Simulation summary

SZr3 (I-4)
functional: r2SCAN
volume-normalised absorption cross-section of a small spherical particle in water over 400–700 nm: 13 μm²/μm³
volume-normalised absorption cross-section of a small spherical particle in water over 700–1350 nm: 4.2 μm²/μm³